Within r2SCAN meta-GGA, monoclinic Al4Mn3 (C2/m) is found to have an average Bader volume of Mn of 15.9 Å3 and an average Bader volume of Al of 13.3 Å3.
monoclinic Al2Ag4Mg3 (C2/m) was studied in r2SCAN meta-GGA, where its bare plasma frequency ωpl equals 5.97 eV, its rms Fermi velocity ⟨v_F²⟩^(1/2) equals 10.4 ×10⁵ m/s, its λ × ρ0 equals 14.9 ×10⁻¹⁶ Ω m², its lowest plasma frequency ωp equals 5.52 eV, its largest principal value of ωp equals 6.28 eV and its product of bulk resistivity and mean free path (ρ0λ) along the optimal axis equals 13.3 ×10⁻¹⁶ Ω m².
rhombohedral Ga2ZnPdSc4 (R-3m) was studied in r2SCAN meta-GGA, where its CIE 1976 lightness equals 74, its CIE a* equals 1, its CIELAB b* equals 3 and its C*ab equals 3.
monoclinic Al3ZnSr3 (C2/m) was studied in r2SCAN meta-GGA, where its Sr 4d projected DOS at the Fermi level (states/eV per Sr atom) equals 0.46, its Zn 3d projected DOS at the Fermi level (states/eV per Zn atom) equals 0.008 and its Al 3p projected DOS at the Fermi level (states/eV per Al atom) equals 0.55.
Within r2SCAN meta-GGA, anglesite (PbSO4) (Pnma) is found to have a 2p-projected electron count per O site in the occupied bands of 4.9 and a centroid of the occupied O 2p PDOS (E_VBM = 0) of -2.95 eV.
Within r2SCAN meta-GGA, hexagonal IrZr6P2 (P-62m) is found to have an interband part of Im ε(ω) at a photon energy of 3 eV of 13 and an interband part of Im ε(ω) at a photon energy of 5 eV of 11.
Within r2SCAN meta-GGA, hexagonal LuK3Ge2O7 (P6_3/mmc) is found to have a main component Vzz of the EFG tensor at Lu of -4.47 ×10²¹ V/m², a ηQ(Lu) of 0.00, a magnitude of CQ(Lu) of 377 MHz, a highest Lu NQR frequency of 80.8 MHz, a main component Vzz of the EFG tensor at Ge of 7.24 ×10²¹ V/m² and a ηQ(Ge) of 0.00.
triclinic C15H18O2 (P-1) was studied in r²SCAN+rVV10, where its dNN(H–O) equals 1.01 angstrom, its dNN(C–H) equals 1.08 angstrom, its dNN(C–O) equals 1.24 angstrom and its C–C nearest-neighbor distance equals 1.35 angstrom.